With PET-MAD-S 1.6 (machine-learned potential), we obtain for In4Al2As3Sb3 (P3m1) a G_H of 25.10 GPa, a Young's modulus (Voigt–Reuss–Hill average) of 64.87 GPa, a C11 of 85.92 GPa, a C12 of 33.81 GPa, a C13 of 31.10 GPa and a C33 of 105.2 GPa.
Calculations on Sc3GaSe4Te2 (C2) with rev-vdW-DF2 yield a formation energy of -1.23 eV per atom.
Calculations on In2Ga2PSb3 (Cm) (at 3 GPa) with B1WC yield a computed band gap of 0.91 eV.
Calculations on AlHfZn (I4mm) (on the lattice of MgHfZn) with OFR2 yield a computed band gap of 0.00 eV.